Calculated properties

At the r²SCAN level, Ge2LiP3 (Cc, No. 9) shows an E_f of -0.22 eV atom⁻¹.

At the MACE-MPA-0 (machine-learned potential) level, BaIrRhO6 (P312) (at 4 GPa) shows an average volume per atom of 15.0 Å3/atom.

At the PBEsol level, NiZn2Cu5 (Pmmm) shows an average volume per atom of 11.7 Å3/atom.

At the PBEsol level, BaNiGe2 (Cmcm) shows a bulk modulus B0 of 73 GPa.

At the PBEsol level, Ba4Au2AsP (P2/m) (remark: without LO-TO splitting) shows a highest Γ-point phonon frequency of 191 cm⁻¹.

According to PBEsol, Au2MnSn (Fm-3m, No. 225) has a density of states N(E) averaged over approximately EF ± 0.2 eV of 0.314 states/eV per atom, an average Fermi velocity of 7.837 10⁵ m/s, an electron spin polarization in an energy window around EF of -36.80 %, a maximum site-projected spin moment of 3.898 Bohr magnetons, a magnetocrystalline anisotropy energy (positive for an easy axis) of 0.000 meV per atom and a MAE per unit volume (positive for easy-axis anisotropy) of 0.000 MJ/m³.

At the PBEsol level, FeNi8Pt3 (P2/m, No. 10) (+1.5% biaxial strain in the (100) plane) shows a density of states N(E) averaged over approximately EF ± 0.4 eV of 1.339 states/eV per atom, an electron spin polarization in an energy window around EF of -46.45 %, a maximum site-projected spin moment of 2.899 Bohr magnetons, a strain energy Es of 5.533 meV per atom and an average in-plane stress (σxx + σyy)/2 (tensile > 0) of 5.061 GPa.

At the PBEsol level, Al2FeHf2Ir2Mn (P-4m2, No. 115) (remark: without LO-TO splitting) shows a highest Γ-point phonon frequency of 331 cm⁻¹.

According to r²SCAN, Bi2GaZr3 (Cmcm, No. 63) has a density of states N(E) averaged over approximately EF ± 0.4 eV of 0.757 states/eV per atom, a polycrystalline shear modulus in the Voigt-Reuss-Hill approximation of 43.04 GPa, an isotropic Young's modulus in the Voigt–Reuss–Hill (VRH) scheme of 111.8 GPa, a Poisson's ratio from the Hill-averaged bulk and shear moduli of 0.299, a polycrystalline longitudinal elastic wave velocity vl of 4.128 km s⁻¹ and a polycrystalline transverse sound velocity of 2.211 km s⁻¹.

At the PBEsol level, HfS (hafnium monosulfide) (P63/mmc, No. 194) shows an elastic stiffness coefficient c13 of 103.7 GPa, an elastic stiffness coefficient c33 of 318.8 GPa, an elastic stiffness coefficient c44 of 175.8 GPa, a Poisson's ratio from the Hill-averaged bulk and shear moduli of 0.239, a polycrystalline longitudinal elastic wave velocity vl of 5.335 km s⁻¹ and a polycrystalline transverse sound velocity of 3.126 km s⁻¹.

At the r²SCAN level, Mo6MnFeAl4C4 (Cm) (+2.4% uniaxial strain along [010]) shows a total magnetic moment per atom of 0.18 Bohr magnetons per atom.

According to PET-MAD-S 1.6 (machine-learned potential), Li2CdSiS4 (I-42m) has a bulk modulus B0 of 45 GPa.

At the SevenNet-l3i5 (machine-learned potential) level, BaGe3Ni (I4mm, No. 107) shows an elastic stiffness coefficient c44 of 22.23 GPa, a Poisson's ratio from the Hill-averaged bulk and shear moduli of 0.336, a polycrystalline longitudinal elastic wave velocity vl of 3.669 km s⁻¹, a polycrystalline transverse sound velocity of 1.824 km s⁻¹ and a ΘD (elastic) of 221.3 K.

According to r²SCAN, Au2Pb3 (P63/mmc, No. 194) (+0.5% biaxial strain in the (0001) plane) has a unit cell dimension a of 4.778 Å, a c-axis length of 13.72 Å, a mass density of 12.43 g/cm³, an average nearest-neighbor distance ⟨dNN⟩ of 2.934 Å, a minimum first-shell distance around Au of 2.854 Å and a longest Au–neighbour distance in the first coordination sphere of 3.106 Å.

According to rev-vdW-DF2, NbSeTe (P1, No. 1) has a mass density of 6.885 g/cm³, an average nearest-neighbor distance ⟨dNN⟩ of 2.664 Å, a unit cell dimension a of 7.113 Å, a cell length b of 7.114 Å, a c-axis length of 7.448 Å and a ⟨d⟩ from the Nb site to its 8 NNs of 2.894 Å.

At the MS-PBEl level, Ni2Pt7 (P-31m, No. 162) (spins ferromagnetic) shows a density of states N(E) averaged over approximately EF ± 0.4 eV of 0.924 states/eV per atom, an electron spin polarization in an energy window around EF of -22.16 % and a maximum site-projected spin moment of 1.213 Bohr magnetons.